Compound, Space group, Case, Functional, Remark, Result
Mn2LaGeSi, "I4mm, No. 107", -, SevenNet-0 (machine-learned potential), -, lowest optical phonon at the zone centre (negative if imaginary) 105.1 cm⁻¹
Pb6S5Te, "C2/m, No. 12", -, AM05, -, theoretical smallest direct gap 0.472 eV
SnPt2La5, "Fmmm, No. 69", "neutral Sn-on-Pt antisite defect (SnPt) (site 2 of 2), 32-atom cell, from the pure elements", PBEsol, -, formation energy 0.92 eV
In5AsSb4, "I-4, No. 82", "Te substitutional on Sb (TeSb), 1 in 12", HSE06, doubtful, substitution energy 0.29 eV
GaZn2Y3, -, "thin film exposing the (110) face, about 8 Å thick", r2SCAN, -, density of states within about 0.2 eV of the Fermi level 0.700 states/eV per atom
L12 InAg3, -, "Ru substitutional on Ag (RuAg), 1 in 24", optB86b-vdW, -, density of states within about 0.4 eV of the Fermi level 0.375 states/eV per atom
Bi2CaF8, "I4/mmm, No. 139", -, PBEsol+D3(BJ), doubtful: it includes the strain energy of another functional's geometry, formation energy -2.79 eV per atom
silicon dioxide, "C2/c, No. 15", "Nb substitutional on Si (NbSi) (site 1 of 2), 1 in 18", PET-OMat-S (machine-learned potential), -, substitution energy 1.93 eV
PtTeSe4, -, "neutral Se vacancy defect (VSe) (next to 1 Pt and 2 Te) in a sheet, 36-atom cell, from the pure elements", SevenNet-0 (machine-learned potential), -, formation energy -0.08 eV
Ti8In2C3N3, P-3m1, "W substituting for Ti (next to 6 C), 3.12% W", r2SCAN+SOC, -, density of states within about 0.4 eV of the Fermi level 0.350 states/eV per atom
α-silver gallium oxide, -, "Cr substitutional on Ga (CrGa), 1 in 7", MS1, -, net spin moment of the cell 3 μB; largest spin moment on one atom 2.849 μB
Al3Zr2, -, "thin film exposing the (110) face, about 9 Å thick ({210} on the underlying cubic axes)", v2-sregTM, -, density of states within about 0.2 eV of the Fermi level 0.750 states/eV per atom
Ti5In2Sb, I4/mmm, "(100) surface, 8.3 Å film", r2SCAN, -, surface energy 1.46 J/m²
PdAgZn2, Fm-3m, "(110) surface, 8.7 Å film", rev-vdW-DF2, doubtful, density of states within about 0.2 eV of the Fermi level 0.359 states/eV per atom
Pd3Ni, I4/mmm, -, PBEsol, -, lowest optical phonon at the zone centre (negative if imaginary) 137.6 cm⁻¹
LaNiSb, P63/mmc, "(11-20) surface, 10.9 Å film", LDA, -, work function 3.90 eV